Calculated properties

According to DFT (PBEsol), an ordered Ga₀.₅Al₀.₅As(11-20) slab (space group P3m1, No. 156) (10.0 Å thick film) has an electron affinity of 4.04 eV.